Simulation summary

compound & space group & theory & energy relative to the P6322 phase [meV/atom] \\
\hline
SiO2 (silica) & I4_1/amd & PET-MAD-S 1.6 (machine-learned potential) & 206.2 \\